First-principles data

[SCAN] CsNa₂Sb (Fm3̄m, no. 225): formation energy = -0.45 eV/atom